Computed values

PBE predicts that the AgCoAs4 (11-20) surface (R-3m) (6.3 Å thin film) has a density of states within about 0.2 eV of the Fermi level of 0.497 states/eV per atom.
HSE06 predicts that Zn substituting for Ga (Zn_Ga) in GaInScN3 (P3m1) (1/4 substitution) has a calculated widest gap near the Fermi level of 2.179 eV, a calculated gap between filled and empty levels of 0.000 eV and a largest spin moment on one atom of 0.196 μB.